Simulation summary

Crystal & System & Functional & Remark & Result \\
\hline
amorphous InGaZnO4 (cooled at 3 K/ps) & O atom (bonded to 3 In and 1 Ga; to 2 In and 1 Ga without the defect; 2.58 Å from the defect) at an O vacancy holding one H (charge +1; as H on metal; the missing O was bonded to 2 Ga and 1 Zn; nearest metals Ga at 1.8 Å, Ga at 2.0 Å, Zn at 2.7 Å, Zn at 2.9 Å and Zn at 3.2 Å) & LAK on r2SCAN geometries & such values missed their lab check; a learned potential made the glass & ¹⁷O NMR quadrupolar coupling parameter C_Q 3.15 MHz \\
amorphous In-Ga-Zn-O (In:Ga:Zn = 1:1:4) & O atom (bonded to 1 In and 3 Zn; 3.32 Å from the defect) at interstitial H (charge -1; as a hydroxyl; nearest metals Zn at 2.2 Å, Zn at 2.7 Å, In at 2.7 Å, Zn at 2.7 Å and Zn at 2.8 Å) & HSE06 on r2SCAN geometries & such values missed their lab check; a learned potential made the glass; it may ionize in a larger cell; metals trap two of the electrons, and in HSE06 such forms are almost never as stable as charge +1 & ¹⁷O NMR quadrupolar coupling parameter C_Q 2.95 MHz \\
amorphous In-Ga-Zn-O (In:Ga:Zn = 4:2:3) & O atom (bonded to 2 In and 1 Zn; 3.42 Å from the defect) at interstitial H (charge -1; as H on metal; nearest metals In at 1.8 Å, In at 2.2 Å, Zn at 2.4 Å, In at 2.5 Å and In at 3.1 Å) & r²SCAN & such values missed their lab check; a learned potential made the glass; usually not the lowest form at this charge & ¹⁷O NMR quadrupolar coupling parameter C_Q 4.93 MHz; asymmetry parameter η of the electric field gradient tensor 0.33 \\
amorphous In2O3 & O atom (bonded to 4 In at 2.11 to 2.36 Å), defect-free, quenched sample 3 & LAK on r2SCAN geometries & such values missed their lab check; a learned potential made the glass & ¹⁷O NMR quadrupolar coupling parameter C_Q -1.89 MHz \\
amorphous In-Ga-Zn-O (In:Ga:Zn = 1:3:2) & O atom (bonded to 2 Ga and 1 Zn at 1.82 to 2.00 Å), defect-free, melt-quenched sample 3 & r²SCAN & such values missed their lab check; a learned potential made the glass & ¹⁷O NMR quadrupolar coupling parameter C_Q 4.82 MHz; asymmetry parameter η of the electric field gradient tensor 0.77 \\
amorphous In-Ga-Zn-O (In:Ga:Zn = 10:1:1) & O atom (bonded to 2 In, 1 Ga and 1 Zn at 1.95 to 2.33 Å), defect-free, melt-quenched sample 2 & HSE06 on r2SCAN geometries & such values missed their lab check; a learned potential made the glass & ¹⁷O NMR quadrupolar coupling parameter C_Q 2.91 MHz \\
amorphous In-Ga oxide (In:Ga = 1:1) & O atom (bonded to 2 In and 1 Ga at 1.82 to 2.15 Å) (the lower in coupling of 2 such), defect-free, quenched sample 1 & r²SCAN & such values missed their lab check; a learned potential made the glass & ¹⁷O NMR quadrupolar coupling parameter C_Q 4.98 MHz; asymmetry parameter η of the electric field gradient tensor 0.68 \\
amorphous In-Zn mixed oxide with a molar In-to-Zn ratio of 5:1 & O atom (bonded to 4 In at 2.08 to 2.59 Å), defect-free, melt-quenched sample 1 & LAK on r2SCAN geometries & such values missed their lab check; a learned potential made the glass & ¹⁷O NMR quadrupolar coupling parameter C_Q -3.94 MHz \\